optB88-vdW gives the Hf_{Zr} defect (13-fold site) in Zr6ZnN [P-1] (1 in 18) a DOS within ~0.4 eV of EF of 0.857 states/eV per atom.
GGA-PBEsol gives the Hf_{Zr} defect in ZrNbV4 [F-43m] (1 in 4) a DOS within ~0.4 eV of EF of 1.506 states/eV per atom.